Calculated properties

HISS gives C_i near the interface of nitrided SiO2 with polar-face 4H-SiC (5.4 Å into the 4H-SiC from interface 2, the C face, (000-1), of 4H-SiC against nitrided SiO2, bonded to 1 C + 2 Si at charge +2, bonded to 4 Si at charge -2) (remark: one site in one model; the defect moves or rebonds away from this site; its depth differs with its charge; the same calculation in HSE06 missed its lab check) an Et − Ev (-1/-2), 4H-SiC of 3.42 eV. DFT-HSE06 predicts that interstitial H near the interface of Al2O3 on 4H-SiC(0001) (2.5 Å into the 4H-SiC from interface 2, the C face, (000-1), of 4H-SiC against Al2O3, bonded to 1 C + 1 Si at charge +1, bonded to 1 C at charge -1) (remark: one site in one model; this method missed its lab check) has an Et − Ev (+1/-1), 4H-SiC of 1.90 eV, an EC − E(+1/-1) for 4H-SiC of 1.23 eV, a (+1/-1) charge transition level above the VBM of amorphous Al2O3 of 4.40 eV and a conduction band minimum of amorphous Al2O3 minus the (+1/-1) charge transition level of 1.04 eV.